DFT results

Compound  Space group  Theory  Electronic permittivity with the gap widened to HSE06's  Static permittivity with the gap widened to HSE06's
Na2CdSiO4  I-42m  PBEsol, with the gap widened to HSE06's  2.7  5.7